DFT results

[r2SCAN ΔSCF] beta-Ga2O3, V_{Ga}, charge -3, on the Ga site with 4 O at 1.84 to 1.87 Å, atom: O with 3 Ga at 1.89 to 1.94 Å, 2.0 Å from the defect (remark: such values missed their lab check): ΔEB(O 1s) relative to the same site in the perfect lattice = -2.16 eV, ΔEB(O 1s) relative to the perfect-crystal O site average = -2.06 eV, initial-state component of the oxygen 1s XPS chemical shift, referenced to the same crystallographic site in the defect-free host = -2.25 eV, screening contribution to the O 1s binding-energy shift with respect to the corresponding site in the pristine crystal = 0.09 eV
[HSE06-D3(BJ)//r2SCAN+rVV10] Si(111) surface with each topmost Si atom bonded to one H atom, etch step (*Si)SiH(OH)2 + HF(g) → *SiH + SiHF(OH)2(g) (HF breaking the last Si-Si back bond), cell area 1.15 nm² (remark: r2SCAN+rVV10 missed its lab check on barriers): activation energy from the adsorbed state = 1.68 eV, saddle-point energy relative to the separated-reactant asymptote = 1.24 eV, E(TS) − E(adsorbed products) = 2.64 eV